DFT results

## Ba-Pt-Ag compound Ba3PtAg (Cmmm)
DFT (r2SCAN) results
interband contribution to ε_2 at 0.5 eV: 56
interband contribution to ε_2 at 0.75 eV: 31
interband contribution to ε_2 at 1 eV: 26
interband contribution to ε_2 at 1.25 eV: 20
interband contribution to ε_2 at 1.5 eV: 12
interband contribution to ε_2 at 2 eV: 5.7

## sodium cobalt silver hydride (Na2CoAgH6) (P-3m1)
r2SCAN shifted to the HSE06 gap results
energy at which direct absorption first reaches 1 per micrometre: 3.21 eV
theoretical absorption onset energy minus bandgap: 0.44 eV
energy at which direct absorption first reaches 10 per micrometre: 4.09 eV
α_dir(589 nm): 0.00 per μm
limiting efficiency of a 0.5-micrometre-thick solar cell based on the direct absorption spectrum: 2.6 %

## Ni-Pt-Cu-Sn compound NiPtCuSn (F-43m)
DFT (r2SCAN) results
average volume of nickel atoms by Bader partitioning: 12.3 Å³
average volume of platinum atoms by Bader partitioning: 19.2 Å³
average volume of copper atoms by Bader partitioning: 11.3 Å³
average volume of tin atoms by Bader partitioning: 14.9 Å³

## Ag6InGa5 (C2/m)
DFT (r2SCAN) results
real part of the dielectric function at 633 nm: -27
optical dielectric constant (imaginary part, 633 nm): 18

## β-LiSn (I41/amd)
DFT (r2SCAN) results
worst-axis ρ_0λ: 20.7 ×10⁻¹⁶ Ω m²

## potassium gadolinium mercury sulfide (KGdHgS3) (Cmcm)
r2SCAN+rVV10 results
CBM effective mass: 0.37 m0

## Y-Ru-Ga compound YRuGa4 (Pmma)
DFT (r2SCAN) results
real part of the dielectric function at 633 nm: 5.0
optical dielectric constant (imaginary part, 633 nm): 22

## CrP4O12 (C2/c)
r2SCAN+U results
NN P–O separation: 1.46 Å
NN Cr–O separation: 1.89 Å

## Ir-Ti-Al compound Ir2TiAl (I4/mmm)
DFT (r2SCAN) results
L* value: 76
a* coordinate in CIELAB color space: -1
CIELAB b*: -6
CIE 1976 a,b chroma: 6

## K2MoOCl5 (Pnma)
r2SCAN+U+rVV10 results
bulk modulus: 19 GPa

## Sc-Pd-Ag-Ga compound Sc4PdAg2Ga (R-3m)
DFT (r2SCAN) results
E_f: -0.54 eV atom⁻¹

## Ce2ICl5 (Pm)
hybrid DFT (HSE06) results
theoretical VBM–CBM gap: 4.22 eV

## Ca-Mg-Sn compound CaMg4Sn3 (P4/mmm)
DFT (r2SCAN) results
Drude plasma frequency: 1.86 eV
Fermi velocity v_F (rms): 4.62 ×10⁵ m/s
resistivity–mean free path product (ρλ): 70.0 ×10⁻¹⁶ Ω m²
minimum unscreened plasma frequency: 1.53 eV
largest intraband plasma frequency: 2.00 eV
best-axis ρλ: 62.6 ×10⁻¹⁶ Ω m²

## monoclinic Ag2Te
DFT (r2SCAN) results
absorption cross section per particle volume (C_abs/V) for a small sphere immersed in water, 400 to 700 nm: 8.6 μm²/μm³
absorption cross section per particle volume (C_abs/V) for a small sphere immersed in water, 700 to 1350 nm: 1.8 μm²/μm³

## KNO3 phase IV (Pnma)
DFT (r2SCAN) results
electron DOS effective mass: 9.7 m0
effective density of states in the conduction band at 300 K: 7.6e+20 cm⁻³
CB1–CB2 separation: 0.00 eV
effective mass (holes): 16 m0
effective hole mass for density of states calculations: 16 m0
hole effective density of states (Nv) at 300 K: 1.6e+21 cm⁻³

## nickel aluminum germanide (Ni6AlGe) (P4/mmm)
DFT (r2SCAN) results
d ln μ/d ln V of the magnetic moment μ: 1.30
B: 208 GPa